Task: estimate the r2SCAN on HSE06 geometries result for a Sc_Hf center in ferroelectric orthorhombic hafnia (charge 0, spin 1/2, about C1 symmetry, nucleus: Hf with 7 O at 2.03 to 2.24 Å, 2.24 Å from the atom with the most spin) (remark: a lower, rearranged state exists; the electron may be partly the host's own; the isotropic part lacks core polarization).
Answer: isotropic hyperfine coupling constant of ¹⁷⁷Hf -14.7 MHz and dipolar ¹⁷⁷Hf hyperfine coupling constant T (A∥ = a_iso + 2T) 0.25 MHz